Computed values

wurtzite GaN in P63mc, Ru on Ga's site, charge 0, spin 1/2, about Cs symmetry, nucleus: Ga with 4 N at 1.94 to 1.96 Å, 3.11 Å from the atom with the most spin, mean of 2 alike | r2SCAN on HSE06 geometries (remark: the isotropic part lacks core polarization; in a test radical the isotropic part was over 25% off the all-electron value) | isotropic ⁶⁹Ga hyperfine coupling a: -16.1 MHz | axial ⁶⁹Ga hyperfine coupling b (A∥ = a + 2b): 1.39 MHz